Simulation summary

At the r²SCAN level, triclinic Cu1 Fe3 Na2 O8 (space group P1) shows a largest atomic moment of 3.86 μB and a magnetisation of 0.00 T.

According to r²SCAN, ZrMnFePt5 (space group P4/mmm) has a largest atomic moment of 4.11 μB, a magnetisation of 0.12 T, a size of the spin polarisation at Fermi level of 70 % and a lead of parallel spins over the best other order of -79 meV per magnetic atom.